formula; system; theory; remark; Em of the Bi–vacancy complex on Cu sites, ∥ [-101] [eV]; Em of the Bi–vacancy complex on Cu sites, ∥ [1-21] [eV]
Bi diffusion along the coincidence interface of Cu(111) with bcc Ta(110); domain matching at 14:10 surface unit cells, 10.2° twist, Ta carrying strains of 3.1% and -2.7%; DFT (PBEsol); "the same calculation in r2SCAN missed its lab check; an idealized interface"; 1.52; 1.52